Computed values

compound	system	theory	vertical position of N above the clean surface's outermost atoms [Å]	d_min(N–Al) [Å]	distance from N to its nearest N neighbor in the adlayer [Å]	Bader charge on N [e]
atomic N on the Al/Sc-terminated Al3Sc(111) surface	the most weakly bound atom of an adsorbed layer of 4.6 N atoms/nm² (4 per cell), with the others left on the surface, most stable site	rev-vdW-DF2	-0.04	1.84	3.12	-2.30